{"formula": "Zr2TaTe6", "sg": "C2/m", "case": "+4.5% shear strain between [100] and [010]", "xc": "HSE06+D3(BJ)", "electronic DOS in a window of about ±0.2 eV centered on the Fermi energy [states/eV per atom]": 0.327}
{"formula": "SiO₂", "sg": "P6₃22", "xc": "PBEsol+D3(BJ)", "theoretical band gap [eV]": 5.6, "experiment": "SiO2 (amorphous, fused silica): band gap 9.0 eV (298 K)"}
{"formula": "HgNa₄P₂", "sg": "R-3m", "case": "-0.75% axial strain in the [0001] direction", "xc": "r2SCAN", "hole effective mass (harmonic mean over directions) [m₀]": 0.828, "E_strain [meV per atom]": 0.108, "uniaxial stress (tension positive) [GPa]": -0.712}
{"formula": "ordered Cd₀.₄Hg₀.₆S", "sg": "R3m", "case": "uniaxial strain ∥ [1-100]: +2.4%, transverse dimensions constant", "xc": "SOGGA", "E_strain [meV per atom]": 3.663, "uniaxial stress (tension positive) [GPa]": 2.124}
{"formula": "RbCrSe2O8", "sg": "P-3", "case": "spins up-up-down", "xc": "PBE0-1/3", "net spin moment [μ_B/atom]": 0.1}
{"formula": "Ru2CuNiAl4", "sg": "P4mm", "xc": "PBEsol", "lowest zone-center optical phonon frequency (negative if imaginary) [cm-1]": 103.7}
{"formula": "PbCsGeO₃F", "sg": "P-6m2", "xc": "PBEsol", "average volume per atom [Å3/atom]": 21}
{"formula": "NiCaSi₃", "sg": "Cmmm", "xc": "HSE06", "electronic DOS in a window of about ±0.2 eV centered on the Fermi energy [states/eV per atom]": 0.231}
{"formula": "kesterite ZnCu₂GeS₄", "sg": "I-4", "case": "-3% axial strain in the [110] direction", "xc": "TASK", "median photon energy of the optical transitions [eV]": 6.103}
{"formula": "SnAg₂Se₃", "sg": "Cmc2₁", "case": "(001) in-plane biaxial strain of -3%", "xc": "HSE06", "theoretical band gap [eV]": 0.6, "experiment": "unstrained SnAg2Se3 (phase not stated): band gap 0.81 eV (293 K, photoelectric gap, photoconductivity)"}
{"formula": "Al₄Cu₃Rh", "sg": "P4/mmm", "xc": "MACE-MPA-0 (machine-learned potential)", "formation energy per atom [eV atom⁻¹]": -0.4}
{"formula": "GaIn₅P₂As₄", "sg": "P4mm", "case": "pressure: 3 GPa", "xc": "PBEsol", "theoretical band gap [eV]": 0.0}